r2SCAN+D4 predicts that Rb<sub>3</sub>K<sub>3</sub>Hg<sub>3</sub>Te<sub>2</sub>Se (#44) (remark: doubtful: it includes the strain energy of another functional's geometry) has a mixing energy relative to RbKHgTe and RbKHgSe in the F-43m structure of -1.032 meV/atom.